First-principles data

Within GGA-PBEsol, trigonal MgZn<sub>2</sub>S<sub>2</sub>Se (P3m1, no. 156) is found to have a computed largest spacing between adjacent energy levels near the Fermi level of 1.715 eV and a computed ε(lowest unoccupied) − ε(highest occupied) of 1.715 eV.

When undoped SiC (2H, P63mc) is measured, the band gap is 3.3 eV. A Cu<sub>Si</sub> center in 2H-SiC (P6<sub>3</sub>mc, no. 186) (1 in every 36 substituted) was studied in r2SCAN+D3(BJ), where its computed largest spacing between adjacent energy levels near the Fermi level equals 1.521 eV and its computed ε(lowest unoccupied) − ε(highest occupied) equals 0.000 eV.

Within HSE, monoclinic Be<sub>6</sub>Cd<sub>2</sub>Zn<sub>4</sub>Te<sub>11</sub>Br (Cm, no. 8) (close dopant pair) is found to have a computed largest spacing between adjacent energy levels near the Fermi level of 0.405 eV, a computed ε(lowest unoccupied) − ε(highest occupied) of 0.169 eV and a maximum atom-resolved spin moment of 0.001 Bohr magnetons.

Experimentally, undoped LiNbO3 (trigonal, R3c) has a band gap of 4.0 eV. Within GGA-PBEsol, a Cr<sub>Nb</sub> center in ferroelectric LiNbO<sub>3</sub> (1 in every 8 substituted) is found to have a computed largest spacing between adjacent energy levels near the Fermi level of 1.774 eV and a computed ε(lowest unoccupied) − ε(highest occupied) of 0.000 eV.